Computed values

According to DFT-r2SCAN, Ag at the coincidence interface of Ru(0001) with bcc Ta(110) (most stable site, one solute atom per 0.76 nm², matched at 6:5 surface cells, rotated by 19.5°, Ta strained by 0.2% and -1.8%) (remark: an idealized interface, with no sites tried inside the Ta) has a shortest Ag-Ru distance from the solute of 2.69 Å, a shortest Ag-Ta distance from the solute of 2.72 Å, a Bader partial charge of the Ag impurity atom of -0.35 e and a Voronoi polyhedral volume of the Ag solute atom of 15.2 Å³.